Simulation summary

Task: estimate the HSE06 on r2SCAN geometries result for an In atom (with a share of the trapped electrons; neighbours O at 2.19 and 2.26 Å; nearest metal Zn at 2.93 Å; 2.32 Å from the defect) at an O vacancy holding one H (charge -1; as H on metal; the missing O was bonded to 1 In and 2 Zn; nearest metals Zn at 1.7 Å, Zn at 1.9 Å, In at 2.3 Å, Ga at 3.3 Å and Ga at 3.7 Å) in non-crystalline In–Ga–Zn oxide with [In]:[Ga]:[Zn] = 1:2:1 (remark: such values missed their lab check, which had only other elements; a learned potential made the glass; metals trap two of the electrons, and in HSE06 such forms are almost never as stable as charge +1).
Answer: ¹¹⁵In quadrupole coupling C_Q (eQV_zz/h) 347 MHz and ηQ 0.52

Q: What does optB88-vdW//rev-vdW-DF2 give for Al/Ru-terminated RuAl(110) with adsorbed CH2C(O)CHCC (remark: the same calculation in rev-vdW-DF2 missed its lab check)?
A: The formation energy E_f with respect to gaseous CH4, H2O and H2 is 5.31 eV.